K2SnCl2F2 [Pnma, #62] was studied in DD-r2SCANH with spin-orbit coupling, where its calculated VBM–CBM gap equals 6.76 eV.